According to PBEsol, Bi1 Sb1 Ti2 Zr2 (Cmcm, No. 63) (remark: doubtful: the cell and its end members may not have kept one structure) has an enthalpy of mixing ΔH_mix from the I4/mmm end members TiZrBi and TiZrSb of 4.774 meV/atom.